Computed values

crystal	space group	theory	remark	result
LuIrSi	Pnma	HSE06 + spin-orbit coupling	-	carrier concentration n = p in the undoped material at room temperature 8.4e+20 per cm³; carrier concentration n = p in the undoped material at 600 K 9e+20 per cm³; carrier concentration n = p in the undoped material at 900 K 1e+21 per cm³
Ca₃As₂P	P6̄2m	HSE06 + spin-orbit coupling	-	carrier concentration n = p in the undoped material at room temperature 7.5e+15 per cm³; carrier concentration n = p in the undoped material at 600 K 8.9e+17 per cm³; carrier concentration n = p in the undoped material at 900 K 6.2e+18 per cm³
yttrium pentaphosphide (YP₅)	P2₁/m	HSE06 + spin-orbit coupling	-	carrier concentration n = p in the undoped material at 600 K 4.7e+16 per cm³; carrier concentration n = p in the undoped material at 900 K 9.2e+17 per cm³
ordered CuIn₀.₅Ga₀.₅TeSe	C2	r²SCAN + spin-orbit coupling	The undoped crystal's own electrons and holes change the coefficient by 10 μV/K or more up to 10¹⁹ per cm³ at 600 K and up to 10¹⁹ at 900 K, and the second set's often at heavier doping and lower temperature too. Those values, of which some even have their sign reversed, hang on the gap, and on giving electrons and holes the same relaxation time. r2SCAN usually makes a gap too narrow. HSE06 gives these bands a gap of 0.84 eV	carrier concentration n = p in the undoped material at room temperature 1.1e+16 per cm³; carrier concentration n = p in the undoped material at 600 K 5.5e+17 per cm³; carrier concentration n = p in the undoped material at 900 K 3.1e+18 per cm³
PdV₂O₆	C2/c	r²SCAN + spin-orbit coupling	The undoped crystal's own electrons and holes change the coefficient by 10 μV/K or more up to 10¹⁸ per cm³ at 600 K and up to 10¹⁹ at 900 K, and the second set's often at heavier doping and lower temperature too. Those values hang on the gap, and on giving electrons and holes the same relaxation time. r2SCAN usually makes a gap too narrow. HSE06 gives these bands a gap of 1.99 eV	carrier concentration n = p in the undoped material at 600 K 1.9e+17 per cm³; carrier concentration n = p in the undoped material at 900 K 4.9e+18 per cm³
LaCuZnP₂	P3m1	r²SCAN + spin-orbit coupling	The undoped crystal's own electrons and holes change the coefficient by 10 μV/K or more up to 10¹⁸ per cm³ at 300 K, up to 10¹⁹ at 600 K and up to 10²⁰ at 900 K, and the second set's often at heavier doping and lower temperature too. Those values, of which some even have their sign reversed, hang on the gap, and on giving electrons and holes the same relaxation time. r2SCAN usually makes a gap too narrow. HSE06 gives these bands a gap of 0.48 eV	carrier concentration n = p in the undoped material at room temperature 1.6e+17 per cm³; carrier concentration n = p in the undoped material at 600 K 5.5e+18 per cm³; carrier concentration n = p in the undoped material at 900 K 2.5e+19 per cm³
lautite (CuAsS)	-	HSE06 + spin-orbit coupling	-	carrier concentration n = p in the undoped material at room temperature 1.7e+14 per cm³; carrier concentration n = p in the undoped material at 600 K 1.7e+17 per cm³; carrier concentration n = p in the undoped material at 900 K 2.5e+18 per cm³
ZnGa2TeSe3	P1	r²SCAN + spin-orbit coupling	-	carrier concentration n = p in the undoped material at 900 K 1.2e+15 per cm³
Cu₂GeO₃	Cc	r²SCAN + spin-orbit coupling	The undoped crystal's own electrons and holes change the coefficient by 10 μV/K or more up to 10¹⁸ per cm³ at 300 K, up to 10²⁰ at 600 K and up to 10²¹ at 900 K, and the second set's often at heavier doping and lower temperature too. Those values, of which some even have their sign reversed, hang on the gap, and on giving electrons and holes the same relaxation time. r2SCAN usually makes a gap too narrow. HSE06 gives these bands a gap of 1.53 eV	carrier concentration n = p in the undoped material at room temperature 1.9e+17 per cm³; carrier concentration n = p in the undoped material at 600 K 1.1e+19 per cm³; carrier concentration n = p in the undoped material at 900 K 5.4e+19 per cm³
2H delafossite copper indium oxide	-	r²SCAN + spin-orbit coupling	The undoped crystal's own electrons and holes change the coefficient by 10 μV/K or more up to 10¹⁹ per cm³ at 600 K and up to 10²⁰ at 900 K, and the second set's often at heavier doping and lower temperature too. Those values, of which some even have their sign reversed, hang on the gap, and on giving electrons and holes the same relaxation time. r2SCAN usually makes a gap too narrow. HSE06 gives these bands a gap of 1.68 eV	carrier concentration n = p in the undoped material at 600 K 4e+17 per cm³; carrier concentration n = p in the undoped material at 900 K 5.6e+18 per cm³
Hg₃SeS₂	Cmc2₁	HSE06 + spin-orbit coupling	-	carrier concentration n = p in the undoped material at room temperature 2e+16 per cm³; carrier concentration n = p in the undoped material at 600 K 6.2e+17 per cm³; carrier concentration n = p in the undoped material at 900 K 2.7e+18 per cm³
Sr₂AuSb	Fm3̄m	r²SCAN + spin-orbit coupling	The undoped crystal's own electrons and holes change the coefficient by 10 μV/K or more up to 10¹⁸ per cm³ at 600 K and up to 10¹⁹ at 900 K, and the second set's often at heavier doping and lower temperature too. Those values hang on the gap, and on giving electrons and holes the same relaxation time. r2SCAN usually makes a gap too narrow. HSE06 gives these bands a gap of 0.70 eV	carrier concentration n = p in the undoped material at 600 K 1.1e+17 per cm³; carrier concentration n = p in the undoped material at 900 K 2.4e+18 per cm³